Calculated properties

According to r²SCAN, a Zn atom (bonded to 5 O at 1.86 to 2.26 Å) in amorphous Ga-Zn-O with Ga:Zn = 1:1 (quenched, defect-free, sample ID 8) (remark: such values missed their lab check; a learned potential made the glass; the sign means little, as η is near 1) has a QCC C_Q for Zn-67 of 25.1 MHz and an EFG asymmetry parameter η of 0.92.